First-principles data

compound & space group & method & imaginary part of the interband dielectric function at 0.5 eV & imaginary part of the interband dielectric function at 0.75 eV & imaginary part of the interband dielectric function at 1 eV & imaginary part of the interband dielectric function at 1.25 eV & imaginary part of the interband dielectric function at 1.5 eV & imaginary part of the interband dielectric function at 2 eV \\
\hline
YZr$_{2}$Al & Cmcm & DFT (r2SCAN) & 81 & 56 & 46 & 28 & 24 & 14 \\